First-principles data

Crystal  Space group  Method  Remark  Formation energy per atom [eV atom⁻¹]
YCuSe2  R-3m  RPA@r²SCAN  -  -1.34
CaGaH5  P21  DFT-PBEsol  -  -0.22
Sc5Ir  C2/m  DFT-HSE06  -  -0.43
In4SbBi3  P-43m  AM05  -  -0.01
Ce3SnO8  Pm-3m  DFT-PBEsol  -  -2.92
Cd3Hg3Se2Te2S2  Cm  DFT (LDA)  doubtful: it includes the strain energy of another functional's geometry  -0.32
TaWMo2  Cmmm  optB88-vdW  doubtful: it includes the strain energy of another functional's geometry  -0.07
Y2C  P63/mmc  r²SCAN+SOC  -  -0.44
Ca2AlTaO6  Fm-3m  DFT (LDA)  -  -3.57
ScAuO2  P63/mmc  optB88-vdW  -  -2.53
Hf8CuRuRh2  I4/mmm  DFT-HSE06  -  -0.52
W2TiAl  P42/mmc  DFT-HSE06  doubtful: it includes the strain energy of another functional's geometry  -0.10